Computed values

Within r²SCAN+D3(BJ), Sb2SSeTe [R3m] is found to have a volume of 28 A^3/atom.

Within optB88-vdW, a 2D slab of 24H-CdI2 [#156] (layer count 4) is found to have a hole effective mass mh* harmonically averaged over directions of 0.793 m₀.

ordered CsCl0.2Br0.8 [#87] was studied in DFT-PBEsol, where its low-frequency dielectric constant equals 6.

Within HSE06@PBE, ordered Hf0.5Zr0.5O2 [#14] is found to have a computed band gap of 5.6 eV.

A neutral Si vacancy defect in MgSiO3 [#12] (supercell size: 30 atoms) was studied in DFT-PBEsol, where its largest single-site spin moment (m_max) equals 0.263 Bohr magnetons.

Mn-site Mo in AlMn2B2 MAB phase (10% Mo doping) was studied in DFT-PBEsol, where its N(E) within ~0.4 eV of EF equals 0.595 states/eV per atom, its spin polarisation near the Fermi level equals 16.48 %, its total spin magnetic moment of the cell equals 2.988 Bohr magnetons and its largest single-site spin moment (m_max) equals 0.497 Bohr magnetons.

A neutral N vacancy defect (site 1 of 6) in HfZr2N3 (hafnium zirconium nitride) [#8] (supercell size: 36 atoms) was studied in DFT-r2SCAN, where its average nearest-neighbor outward relaxation at the defect site equals 0.034 Å and its maximum host-atom displacement equals 0.086 Å.

When bulk GaN (2H, P63mc) is measured, the band gap is 3.4 eV. Within MS2, the hexagonal GaN (10-10) surface (11.2-Å-thick slab) is found to have a computed band gap of 1.6 eV.